A-lanthanum sesquioxide, vacancy–nitrogen complex (V<sub>O</sub>–N<sub>O</sub>), charge 0, spin 1/2, on the O site with 6 La at a mean 2.73 Å and the O site with 4 La at a mean 2.39 Å, about Cs symmetry, nucleus: La with 6 O at 2.30 to 2.73 Å, with the most spin | PBEsol on HSE06 geometries (remark: the isotropic part lacks core polarization) | ¹³⁹La isotropic hyperfine coupling constant 154 MHz | ¹³⁹La dipolar hyperfine term A<sub>dip</sub> (A∥ = A<sub>iso</sub> + 2A_dip) 22.6 MHz